We ran r²SCAN+rVV10 on Cs4RbSnP3 [P21/c, no. 14] and found that its bulk modulus is 19 GPa.
We ran DFT (r2SCAN) on Li13Cr3Mn2Si10HF10 [P4mm] and found that its bulk modulus is 99 GPa.
When Pd2Si [P-62m] is calculated with DFT (r2SCAN), the bulk modulus is 192 GPa.
When LiAlC [F-43m, no. 216] is calculated with DFT (r2SCAN), the bulk modulus is 137 GPa.
When Co2Fe5S8 [P-42m] is calculated with DFT (r2SCAN), the bulk modulus is 50 GPa.
We ran r²SCAN+rVV10 on ZnGa2GeN4 [I-42m, no. 121] and found that its bulk modulus is 196 GPa.
When SrCuBS4 [I4/mcm, no. 140] is calculated with DFT (r2SCAN), the bulk modulus is 41 GPa.
When BeCo2O4 [Pnma, no. 62] is calculated with DFT (r2SCAN), the bulk modulus is 255 GPa.
When TiNb3 [P2/m, no. 10] is calculated with DFT (r2SCAN), the bulk modulus is 159 GPa.
We ran DFT (r2SCAN) on Ba2Ta5Nb10O32 [P-1, no. 2] and found that its bulk modulus is 142 GPa.
We ran r²SCAN+rVV10 on LiAlSi3As4 [Pmc21, no. 26] and found that its bulk modulus is 40 GPa.
When Sc2Nb4C3N3 [P-3m1, no. 164] is calculated with DFT (r2SCAN), the bulk modulus is 275 GPa.
When Li3Mn4Co5Sb4 [P-43m] is calculated with DFT (r2SCAN), the bulk modulus is 105 GPa.
We ran r²SCAN+rVV10 on MgPdO3 [P-31c, no. 163] and found that its bulk modulus is 168 GPa.
When Ba6CoSc2Ta3O18 [P-6m2, no. 187] is calculated with r²SCAN+rVV10, the bulk modulus is 152 GPa.
When TiNb2W2C5 [R-3m, no. 166] is calculated with DFT (r2SCAN), the bulk modulus is 334 GPa.